Calculated properties

At the DFT-r2SCAN level, a 2D slab of Ge2S3Se (on the lattice of Sn2S3Se) (remark: doubtful) shows an electron effective mass of 0.37 mₑ.

At the DFT-PBEsol level, fergusonite lutetium niobate (-1% uniaxial strain along [010]) (remark: doubtful) shows an electron effective mass of 1.54 mₑ.

According to mBEEF, Pb2HfS4 [Pbam] has an electron effective mass of 0.60 mₑ.

According to rVV10, monoclinic C2H6Se6 [P21/c] has an electron effective mass of 1.32 mₑ.

At the MGGAC level, Ca4Hf3O10 [I4/mmm] shows an electron effective mass of 0.54 mₑ.

At the DFT-HSE06 level, trigonal SrLi2Se2 [P-3m1] shows an electron effective mass of 0.59 mₑ.

At the r2SCAN+D3(BJ) level, Cd4STe3 [P-43m] (on the lattice of Hg4STe3) shows an electron effective mass of 0.10 mₑ.

At the WC level, CuCNS [P63mc] (-2.4% uniaxial strain along [1-100]) shows an electron effective mass of 0.77 mₑ.

At the DFT-r2SCAN level, zircon-type bismuth vanadate (+1.6% biaxial strain in the (100) plane) (remark: doubtful) shows an electron effective mass of 1.29 mₑ.

According to DFT-r2SCAN, orthorhombic Bi2ZnO6 [Pnnm] has an electron effective mass of 0.87 mₑ.

At the TASK level, face-centered cubic argon shows an electron effective mass of 0.61 mₑ. Experiment gives it an electron mass of 0.45 m_e (solid, from Wannier series of methyl iodide impurity, impurity absorption spectra).

According to rVV10, C11H24Cl6Ga2Te2 [P-1] has an electron effective mass of 1.80 mₑ.

According to DFT-PBEsol, chalcopyrite cadmium tin phosphide (+2% biaxial strain in the (100) plane, other dimensions held) (remark: doubtful: the gap is so narrow that the bands may be inverted) has an electron effective mass of 0.02 mₑ. When unstrained CdSnP2 (chalcopyrite, I-42d) is measured, the electron mass is 0.036 m_e (300 K).

At the rSCAN level, orthorhombic Sc2S2Te [Immm] shows an electron effective mass of 0.76 mₑ.

According to DFT (LDA), C14H10N4O4 [P-1] (-1.6% uniaxial strain along [100]) has an electron effective mass of 3.40 mₑ.

According to HSEsol+SOC, orthorhombic red lead [Pbam] (+0.5% uniaxial strain along [100]) has an electron effective mass of 0.45 mₑ.